{"formula": "H-terminated Si(001)-(2×1) apart from the reaction site, with one Sn atom in the nearest equivalent top-layer site not bonded to the reaction site", "case": "reaction Cl* + H* → HCl(g) (recombinative desorption) at the two atoms of one dimer (Si-Cl and Si-H), 2.36 nm² cell", "xc": "HSE06-D3(BJ)//r2SCAN+rVV10", "remark": "r2SCAN+rVV10 missed its lab check on barriers; no saddle was found", "activation energy [eV]": 3.03}